PET-OMAD-S (machine-learned potential) predicts that phenacite-type germanium nitride (+0.5% equibiaxial strain in (0001)) has an energy difference ΔE with respect to the unstrained lattice of 0.773 meV/atom and a half-trace of the in-plane stress tensor (compression negative) of 1.988 GPa.
GGA-PBEsol gives Hf2ZrTiO8 in C222 (+0.5% equibiaxial strain in (001)) an energy difference ΔE with respect to the unstrained lattice of 0.321 meV/atom and a half-trace of the in-plane stress tensor (compression negative) of 0.916 GPa.
PET-MAD-S 1.6 (machine-learned potential) gives WMoO6 in P4mm (+1.5% biaxial strain in the (001) plane, other dimensions held) an energy difference ΔE with respect to the unstrained lattice of 8.443 meV/atom and a half-trace of the in-plane stress tensor (compression negative) of 6.274 GPa.
EAM (force field) predicts that A15 Ta3Au in Pm-3n (+3% biaxial strain in the (110) plane) has an energy difference ΔE with respect to the unstrained lattice of 21.60 meV/atom and a half-trace of the in-plane stress tensor (compression negative) of 6.034 GPa.
GGA-PBEsol predicts that SnTi2O6 in C2 (+1.5% biaxial strain in the (001) plane) has an energy difference ΔE with respect to the unstrained lattice of 0.536 meV/atom and a half-trace of the in-plane stress tensor (compression negative) of 0.307 GPa.
PET-OMat-S (machine-learned potential) gives Co2Ni2Cu in R-3m (-3% biaxial strain in the (0001) plane) an energy difference ΔE with respect to the unstrained lattice of 28.42 meV/atom and a half-trace of the in-plane stress tensor (compression negative) of -14.74 GPa.
PET-OMAD-S (machine-learned potential) gives In2VPO8 in Amm2 (+3.6% biaxial strain in the (001) plane) an energy difference ΔE with respect to the unstrained lattice of 19.06 meV/atom and a half-trace of the in-plane stress tensor (compression negative) of 6.247 GPa.
PET-OMat-S (machine-learned potential) predicts that LaBiAl2O6 in I-42m (+0.75% uniaxial strain along [100]) has an energy difference ΔE with respect to the unstrained lattice of 0.534 meV/atom and a σ_uniaxial (tensile > 0) of 2.020 GPa.
GGA-PBEsol gives HfZr3O8 in Pmm2 (ε_[010] = -1%, uniaxial) an energy difference ΔE with respect to the unstrained lattice of 0.919 meV/atom and a σ_uniaxial (tensile > 0) of -2.480 GPa.
PET-OMat-S (machine-learned potential) predicts that RuCoNiSi6 in P3m1 (+1.5% biaxial strain in the (0001) plane, other dimensions held) has an energy difference ΔE with respect to the unstrained lattice of 5.845 meV/atom and a half-trace of the in-plane stress tensor (compression negative) of 4.501 GPa.
PET-OMat-S (machine-learned potential) gives Li2AlGa2As in P3m1 (+1.5% equibiaxial strain in (10-10)) an energy difference ΔE with respect to the unstrained lattice of 2.205 meV/atom and a half-trace of the in-plane stress tensor (compression negative) of 1.264 GPa.
CHGNet 0.3.0 (machine-learned potential) gives cubic BaTiO3 in Pm-3m (+3% biaxial strain in the (110) plane, other dimensions held) an energy difference ΔE with respect to the unstrained lattice of 26.64 meV/atom and a half-trace of the in-plane stress tensor (compression negative) of 10.36 GPa.
PET-MAD-S 1.6 (machine-learned potential) gives strontium hafnate (SrHfO3) in Imma (-3% equibiaxial strain in (001)) an energy difference ΔE with respect to the unstrained lattice of 24.55 meV/atom and a half-trace of the in-plane stress tensor (compression negative) of -10.02 GPa.
GGA-PBE predicts that Ga4P3Sb in Amm2 (ε_[100] = +1%, uniaxial) has an energy difference ΔE with respect to the unstrained lattice of 0.718 meV/atom and a σ_uniaxial (tensile > 0) of 1.065 GPa.
optB88-vdW predicts that LiAuO in Fddd (-0.75% uniaxial strain along [100]) (remark: doubtful: it relaxed to a cell whose proportions differ from the given one's by over 8%) has an energy difference ΔE with respect to the unstrained lattice of 0.212 meV/atom and a σ_uniaxial (tensile > 0) of -0.666 GPa.
GGA-PBE predicts that a sheet of CdZnCl4 (isotropic in-plane strain of +1.2%) has an energy difference ΔE with respect to the unstrained lattice of 1.086 meV/atom and an average in-plane stress σ2D (+ tensile, − compressive) of 0.539 N/m.
GGA-PBEsol predicts that Ga3P2As in P-4m2 (ε_[100] = +1.5%, uniaxial) has an energy difference ΔE with respect to the unstrained lattice of 1.772 meV/atom and a σ_uniaxial (tensile > 0) of 1.876 GPa.
GFN1-xTB (tight binding) predicts that rutile TiO2 in P42/mnm (+3.6% biaxial strain in the (001) plane, other dimensions held) has an energy difference ΔE with respect to the unstrained lattice of 19.31 meV/atom and a half-trace of the in-plane stress tensor (compression negative) of 8.247 GPa.
r2SCAN+D3(BJ) gives Li2O in Fm-3m (+3.6% biaxial strain in the (001) plane) an energy difference ΔE with respect to the unstrained lattice of 14.88 meV/atom and a half-trace of the in-plane stress tensor (compression negative) of 7.967 GPa.
SevenNet-0 (machine-learned potential) gives LiRuN in P63mc (+1.6% equibiaxial strain in (0001)) an energy difference ΔE with respect to the unstrained lattice of 2.022 meV/atom and a half-trace of the in-plane stress tensor (compression negative) of 1.653 GPa.
GFN1-xTB (tight binding) predicts that fluorite-type cobalt disilicide (ε_[111] = +3%, uniaxial) has an energy difference ΔE with respect to the unstrained lattice of 5.006 meV/atom and a σ_uniaxial (tensile > 0) of 3.663 GPa.
MACE-MPA-0 (machine-learned potential) gives InGaAs2 in P3m1 (-1.6% equibiaxial strain in (0001)) an energy difference ΔE with respect to the unstrained lattice of 5.009 meV/atom and a half-trace of the in-plane stress tensor (compression negative) of -1.918 GPa.
GGA-PBEsol predicts that Ga7N4P3 in R3m (+3% axial strain along [0001] at fixed cross-section) has an energy difference ΔE with respect to the unstrained lattice of 9.920 meV/atom and a σ_uniaxial (tensile > 0) of 7.069 GPa.
PET-OMAD-S+D3(BJ) (machine-learned potential) gives 1T-hafnium disulfide (+1.5% equibiaxial strain in (0001)) an energy difference ΔE with respect to the unstrained lattice of 4.350 meV/atom and a half-trace of the in-plane stress tensor (compression negative) of 2.291 GPa.